DFT results

beta-silicon carbide, B_C, defect charge of -1
functional: DFT (r2SCAN)
nearest-neighbor B–Si distance (4 Si atoms): 1.91 angstrom
force constant k of the B–Si stretch (4 nearest Si atoms): 13.5 eV/Å²

diamond cubic silicon [Fd-3m, no. 227], B_Si, defect charge of -1
functional: DFT (PBEsol)
nearest-neighbor B–Si distance (4 Si atoms): 2.08 angstrom
force constant k of the B–Si stretch (4 nearest Si atoms): 6.5 eV/Å²